{"compound": "ruthenium(IV) oxide(100) surface", "space_group": "C2/m", "system": "13.8 Å film", "method": "vdW-DF-cx", "density of states within about 0.2 eV of the Fermi level [states/eV per atom]": 0.596}
{"compound": "Ti5AuIn4(101) surface", "space_group": "P4/mmm", "system": "11.7 Å film", "method": "r²SCAN", "density of states within about 0.2 eV of the Fermi level [states/eV per atom]": 0.913}